Simulation summary

MACE-MPA-0 (machine-learned potential) predicts that a neutral O interstitial in orthorhombic perovskite TiBaO3 (relative to the pure elements, supercell of 30 atoms) has a defect formation energy of 1.45 eV.
r2SCAN predicts that neutral antisite Sn on the Ge sublattice in GeSn3O8 in P2/m (relative to the pure elements, supercell of 48 atoms) has a defect formation energy of -0.48 eV.
PET-OMat-S (machine-learned potential) gives a neutral vacancy on the Zr sublattice in Ti2ZrN3 in I4/mmm (relative to the pure elements, supercell of 30 atoms) a defect formation energy of 3.34 eV.
PBEsol gives a neutral vacancy on the Hf sublattice in Zr4Hf in P-6m2 (Hf-rich case, periodic cell with 40 atoms) (remark: doubtful) a defect formation energy of 2.48 eV.